Computed values

revPBE+D3(BJ) run on SnAl6 [C2/m] (remark: doubtful: the k-mesh, or the interpolation on it, may be too coarse) finished: DOS near E_F (about ±0.2 eV) = 0.433 states/eV per atom
DFT-PBEsol run on TiNbS4 [R-3m, No. 166] finished: DOS near E_F (about ±0.2 eV) = 0.598 states/eV per atom
optB88-vdW run on WSbI [P-6m2, No. 187] finished: DOS near E_F (about ±0.2 eV) = 0.927 states/eV per atom
r2SCAN+D3(BJ) run on AgAl [P-6m2, No. 187], biaxially strained by +1.6% in the (0001) plane finished: DOS near E_F (about ±0.2 eV) = 0.224 states/eV per atom, mean Fermi speed = 10.11 10⁵ m/s, strain energy per atom = 4.596 meV per atom, mean biaxial stress (tension positive) = 3.119 GPa